First-principles data

Calculations on crystalline V3WN4 on amorphous HfSiO4 with 2 O/nm² between them with r2SCAN (remark: a learned potential made the glass; this method failed its lab check) yield a gate electrode EWF of 4.816 eV. With r2SCAN, we obtain for the crystalline Ni<sub>3</sub>Ta–a-ZrO<sub>2</sub> interface, with 7 interfacial O atoms per nm² (remark: a learned potential made the glass; this method failed its lab check) a gate electrode EWF of 4.344 eV.